O vacancy with 2 added H atoms near the amorphous Al2O3/amorphous InGa3Zn2O8 interface (2.6 angstroms inside the InGa3Zn2O8 (amorphous) from interface 1) was studied in HISS (remark: one site in one model; includes a wider rearrangement of the stack; a lower structure may be missing; the passivant doesn't stay bonded at the defect; an unsure charge correction; its depth differs with its charge; not checked against measurements), where its −ΔE for the capture of 2 free H atoms, E_F at the VBM of a-InGa3Zn2O8 equals 12.09 eV and its passivation energy gain relative to 2 free H atoms (positive = bound), for a midgap Fermi level in a-InGa3Zn2O8 equals 8.28 eV.

an O vacancy with added 2 H near the interface of amorphous SiO2 on amorphous InGaZnO4 (model 2) (5.7 angstroms inside the SiO2 (amorphous) from interface 2) was studied in HISS (remark: one site in one model; not checked against measurements), where its total binding energy with respect to 2 isolated H atoms (positive = stable), with the charge state held at +2 equals 4.45 eV, its total binding energy with respect to 2 isolated H atoms (positive = stable), with the charge state held at 0 equals 6.76 eV and its −ΔE for the capture of 2 free H atoms, E_F at the CBM of a-InGaZnO4 equals 6.76 eV.